Computed values

antiperovskite Sr3SnO (Pm-3m), -3% biaxial strain in the (001) plane, other dimensions held | EV93 | reflectance at 589 nm: 34.93 % | real part of the complex refractive index at 589 nm: 3.200 | k (589 nm): 1.426 | real part of the complex refractive index at 193 nm: 0.984 | k (193 nm): 1.383